Computed values

Crystal  Symmetry  Method  Remark  Result
ordered Mg₀.₂₅Cd₀.₅Zn₀.₂₅O  Pm, monoclinic  MACE-MPA-0 (machine-learned potential)  -  isotropic shear modulus μ (Hill approximation) 27.90 GPa; Hill-averaged Young's modulus 76.73 GPa; ν_VRH 0.375; polycrystalline longitudinal sound velocity 5.075 km s⁻¹; polycrystalline transverse sound velocity 2.268 km s⁻¹; θD from elastic constants 312.5 K
Sc₃Br₂ClI₆  Cm, monoclinic  rVV10  -  isotropic shear modulus μ (Hill approximation) 3.48 GPa; Hill-averaged Young's modulus 9.35 GPa; maximum phonon frequency at Γ (simulation cell) 409.6 cm⁻¹; energy of mixing ΔE_mix (reference states: ScBrI₂ and ScClI₂, both in space group Cm) 0.132 meV atom⁻¹; ν_VRH 0.345
Y₄Pd₃PtBi₄  P4̄3m, cubic  PET-OMat-S (machine-learned potential)  -  isotropic shear modulus μ (Hill approximation) 39.63 GPa; Hill-averaged Young's modulus 101.3 GPa; elastic constant C11 123.0 GPa; elastic constant C12 52.88 GPa; elastic constant C44 43.02 GPa; ν_VRH 0.279
HfGeO₄  I4₁/amd, tetragonal  MACE-MPA-0+D3(BJ) (machine-learned potential)  -  isotropic shear modulus μ (Hill approximation) 79.49 GPa; Hill-averaged Young's modulus 211.7 GPa; elastic constant C11 363.2 GPa; elastic constant C12 85.93 GPa; elastic constant C13 142.3 GPa; elastic constant C33 443.9 GPa
Na₂PbSe₂  P3̄m1, trigonal  PET-OMAD-S (machine-learned potential)  -  isotropic shear modulus μ (Hill approximation) 16.85 GPa; Hill-averaged Young's modulus 43.15 GPa; elastic constant C11 56.54 GPa; elastic constant C12 22.51 GPa; elastic constant C13 24.33 GPa; elastic constant C33 42.02 GPa
Zr₃Sc₃Ru₂Au₄  I4/mmm, tetragonal  MACE-MPA-0 (machine-learned potential)  -  isotropic shear modulus μ (Hill approximation) 41.16 GPa; Hill-averaged Young's modulus 110.8 GPa; elastic constant C11 172.8 GPa; elastic constant C12 82.45 GPa; elastic constant C13 103.8 GPa; elastic constant C33 154.6 GPa
SnPbGe2Si2  P-1  PBEsol  -  isotropic shear modulus μ (Hill approximation) 32.12 GPa; Hill-averaged Young's modulus 81.24 GPa; maximum phonon frequency at Γ (simulation cell) 409.7 cm⁻¹; energy of mixing ΔE_mix (reference states: SnGeSi and PbGeSi, both in space group C2/m) 5.251 meV atom⁻¹; ν_VRH 0.265; polycrystalline longitudinal sound velocity 4.231 km s⁻¹
Sr₃Fe₂O₅  Immm, orthorhombic  PBEsol  doubtful  isotropic shear modulus μ (Hill approximation) 68.23 GPa; Hill-averaged Young's modulus 169.2 GPa; ν_VRH 0.240; polycrystalline longitudinal sound velocity 5.955 km s⁻¹; polycrystalline transverse sound velocity 3.483 km s⁻¹; θD from elastic constants 483.9 K
GaB3N4  P-43m  B3LYP  -  isotropic shear modulus μ (Hill approximation) 246.1 GPa; Hill-averaged Young's modulus 584.1 GPa; maximum phonon frequency at Γ (simulation cell) 1041 cm⁻¹; energy of mixing ΔE_mix (reference states: GaN and BN, both in space group F4̄3m) 366.4 meV atom⁻¹; ν_VRH 0.187; Vickers hardness HV from an empirical formula 37.16 GPa
InGa5P6  Pmm2  PET-OMat-S (machine-learned potential)  -  isotropic shear modulus μ (Hill approximation) 43.98 GPa; Hill-averaged Young's modulus 109.6 GPa; ν_VRH 0.246; Vickers hardness HV from an empirical formula 6.640 GPa; polycrystalline longitudinal sound velocity 5.622 km s⁻¹; polycrystalline transverse sound velocity 3.261 km s⁻¹
Ti₂In  P6₃/mmc, hexagonal  MACE-MPA-0 (machine-learned potential)  -  isotropic shear modulus μ (Hill approximation) 57.74 GPa; Hill-averaged Young's modulus 148.7 GPa; elastic constant C11 204.2 GPa; elastic constant C12 105.6 GPa; elastic constant C13 49.38 GPa; elastic constant C33 232.4 GPa
HfPt2S2Se4  Cm  rVV10  -  isotropic shear modulus μ (Hill approximation) 21.68 GPa; Hill-averaged Young's modulus 55.23 GPa; ν_VRH 0.274
Ni5Pt3Al2  Pm  EAM (force field)  -  isotropic shear modulus μ (Hill approximation) 42.92 GPa; Hill-averaged Young's modulus 118.0 GPa; maximum phonon frequency at Γ (simulation cell) 310.0 cm⁻¹; energy of mixing ΔE_mix (reference states: Ni₄Al and Pt₄Al, both in space group I4/m) -80.13 meV atom⁻¹; ν_VRH 0.375; polycrystalline longitudinal sound velocity 4.206 km s⁻¹
ScAsO₄  I4₁/a, tetragonal  Hartree-Fock  -  isotropic shear modulus μ (Hill approximation) 89.74 GPa; Hill-averaged Young's modulus 230.9 GPa; elastic constant C11 368.5 GPa; elastic constant C12 150.4 GPa; elastic constant C13 106.7 GPa; elastic constant C33 224.7 GPa
MgTa₂O₆  C2/m, monoclinic  MACE-MPA-0 (machine-learned potential)  -  isotropic shear modulus μ (Hill approximation) 50.07 GPa; Hill-averaged Young's modulus 129.9 GPa; ν_VRH 0.297; polycrystalline longitudinal sound velocity 4.994 km s⁻¹; polycrystalline transverse sound velocity 2.681 km s⁻¹; θD from elastic constants 381.3 K
Sc₃Zr  Cmmm, orthorhombic  PET-OMat-S (machine-learned potential)  -  isotropic shear modulus μ (Hill approximation) 24.04 GPa; Hill-averaged Young's modulus 63.45 GPa; ν_VRH 0.320; polycrystalline longitudinal sound velocity 4.817 km s⁻¹; polycrystalline transverse sound velocity 2.478 km s⁻¹; θD from elastic constants 286.5 K
VMo₂AlN₄  P3m1, trigonal  PET-OMAD-S (machine-learned potential)  -  isotropic shear modulus μ (Hill approximation) 47.84 GPa; Hill-averaged Young's modulus 134.4 GPa; elastic constant C11 292.1 GPa; elastic constant C12 221.4 GPa; elastic constant C13 193.8 GPa; elastic constant C33 321.2 GPa
Cd3HgSTe3  R3m  Stillinger-Weber (force field)  -  isotropic shear modulus μ (Hill approximation) 21.26 GPa; Hill-averaged Young's modulus 55.35 GPa; elastic constant C11 76.90 GPa; elastic constant C12 32.27 GPa; elastic constant C13 29.77 GPa; elastic constant C33 81.33 GPa
KSnBr3  R3c  PET-OMat-S (machine-learned potential)  -  isotropic shear modulus μ (Hill approximation) 5.03 GPa; Hill-averaged Young's modulus 11.55 GPa; elastic constant C11 12.40 GPa; elastic constant C12 5.89 GPa; elastic constant C13 0.54 GPa; elastic constant C33 11.42 GPa
Ti2Bi5Se12  C2/m  MACE-MPA-0 (machine-learned potential)  -  isotropic shear modulus μ (Hill approximation) 12.55 GPa; Hill-averaged Young's modulus 34.42 GPa; ν_VRH 0.371; polycrystalline longitudinal sound velocity 3.085 km s⁻¹; polycrystalline transverse sound velocity 1.396 km s⁻¹; θD from elastic constants 153.7 K
ordered LiSnBr₀.₅Cl₂.₅  P1, triclinic  PBEsol  -  isotropic shear modulus μ (Hill approximation) 7.19 GPa; Hill-averaged Young's modulus 18.91 GPa; ν_VRH 0.315; polycrystalline longitudinal sound velocity 2.789 km s⁻¹; polycrystalline transverse sound velocity 1.449 km s⁻¹
PbGe₃Si₂N₈  R3m, rhombohedral  PBEsol  -  isotropic shear modulus μ (Hill approximation) 132.4 GPa; Hill-averaged Young's modulus 332.4 GPa; elastic constant C11 444.6 GPa; elastic constant C12 142.4 GPa; elastic constant C13 99.52 GPa
MgCdO2  Pmmn  PET-OMAD-S (machine-learned potential)  -  isotropic shear modulus μ (Hill approximation) 68.69 GPa; Hill-averaged Young's modulus 177.5 GPa; ν_VRH 0.292; polycrystalline longitudinal sound velocity 6.130 km s⁻¹; polycrystalline transverse sound velocity 3.322 km s⁻¹; θD from elastic constants 492.5 K
WMoRu₅Ag  Amm2, orthorhombic  SevenNet-0 (machine-learned potential)  -  isotropic shear modulus μ (Hill approximation) 43.89 GPa; Hill-averaged Young's modulus 124.7 GPa; ν_VRH 0.421; polycrystalline longitudinal sound velocity 5.126 km s⁻¹; polycrystalline transverse sound velocity 1.894 km s⁻¹; θD from elastic constants 258.7 K
Y2Zn6In  P-3m1  PET-MAD-S 1.6 (machine-learned potential)  -  isotropic shear modulus μ (Hill approximation) 26.00 GPa; Hill-averaged Young's modulus 69.53 GPa; elastic constant C11 101.3 GPa; elastic constant C12 49.67 GPa; elastic constant C13 55.65 GPa; elastic constant C33 117.8 GPa
Y₅ScN₄  C2/m, monoclinic  PET-OMat-S (machine-learned potential)  -  isotropic shear modulus μ (Hill approximation) 46.11 GPa; Hill-averaged Young's modulus 118.5 GPa; maximum phonon frequency at Γ (simulation cell) 491.6 cm⁻¹; energy of mixing ΔE_mix (reference states: Sc₃N₂ and Y₃N₂, both in space group P3̄m1) 37.91 meV atom⁻¹; ν_VRH 0.285; polycrystalline longitudinal sound velocity 5.475 km s⁻¹
Al3NPSb  P3m1  PET-MAD-S 1.6 (machine-learned potential)  -  isotropic shear modulus μ (Hill approximation) 22.85 GPa; Hill-averaged Young's modulus 62.44 GPa; elastic constant C11 88.54 GPa; elastic constant C12 65.94 GPa; elastic constant C13 57.14 GPa; elastic constant C33 189.8 GPa
K2ZnGeCl6  R3  PET-OMat-S (machine-learned potential)  -  isotropic shear modulus μ (Hill approximation) 3.32 GPa; Hill-averaged Young's modulus 8.74 GPa; elastic constant C11 16.24 GPa; elastic constant C12 7.90 GPa; elastic constant C13 5.57 GPa; elastic constant C33 7.75 GPa
BaAu₂SnTe₂Se₂  C2, monoclinic  PBEsol  doubtful: it relaxed to a cell whose proportions differ from the given one's by over 8%  isotropic shear modulus μ (Hill approximation) 10.33 GPa; Hill-averaged Young's modulus 27.49 GPa; ν_VRH 0.330; polycrystalline longitudinal sound velocity 2.372 km s⁻¹; polycrystalline transverse sound velocity 1.194 km s⁻¹
Al₃PBi₂  P3m1, trigonal  PET-OMAD-S (machine-learned potential)  -  isotropic shear modulus μ (Hill approximation) 22.75 GPa; Hill-averaged Young's modulus 59.34 GPa; elastic constant C11 80.81 GPa; elastic constant C12 35.89 GPa; elastic constant C13 30.72 GPa; elastic constant C33 98.88 GPa
Zr₄ZnSn  I422, tetragonal  PET-OMat-S (machine-learned potential)  -  isotropic shear modulus μ (Hill approximation) 48.10 GPa; Hill-averaged Young's modulus 124.4 GPa; elastic constant C11 150.8 GPa; elastic constant C12 63.54 GPa; elastic constant C13 80.03 GPa; elastic constant C33 154.0 GPa
BeSnGe₂P₄  I4̄, tetragonal  MACE-MPA-0 (machine-learned potential)  -  isotropic shear modulus μ (Hill approximation) 9.23 GPa; Hill-averaged Young's modulus 26.16 GPa; elastic constant C11 68.44 GPa; elastic constant C12 36.97 GPa; elastic constant C13 47.40 GPa; elastic constant C33 72.77 GPa